DFT (LDA) predicts that a (100) slab of CaHOF in Pmn21 (7.0 Å thick) has an electron affinity χ of 2.12 eV.
r2SCAN+D3(BJ) gives a freestanding sheet of PbCdI4 in C2/m (2-layer stack) an electron affinity χ of 3.74 eV.
DFT (r2SCAN) gives a (001) slab of Na4SnSe4 in P-421c (7.3 Å thick) an electron affinity χ of 3.75 eV.
r2SCAN+D3(BJ)-ATM gives a (100) slab of BaCaTe4 in P4/nbm (6.9 Å thick) an electron affinity χ of 3.75 eV.
rVV10 gives a freestanding sheet of Zr4S7Se in Cm (layer number N = 1) an electron affinity χ of 5.40 eV.
DFT-PBEsol gives a (110) slab of YSO in Cmce (7.7 Å thick) an electron affinity χ of 2.61 eV.
HSE12 gives a (100) slab of AlB2P2As in I-4m2 (6.9 Å thick) an electron affinity χ of 4.78 eV.
DFT-PBEsol predicts that the (110) surface of SrCaMgP2 in Cmc21 (8.2 Å film) has an electron affinity χ of 2.16 eV.
DFT-PBEsol predicts that a (110) slab of MgSO4 in I41/amd (4.7 Å thick) has an electron affinity χ of 2.93 eV.
DFT (r2SCAN) predicts that a (001) slab of Ba2Ag2S2Se in C2/m (11.9 Å thick) has an electron affinity χ of 2.83 eV.
DFT (r2SCAN) predicts that a freestanding sheet of TiSn2Pt2Se10 has an electron affinity χ of 5.43 eV.
BLYP predicts that a (100) slab of MgCdSSe in Pmn21 (10.4 Å thick) has an electron affinity χ of 3.65 eV.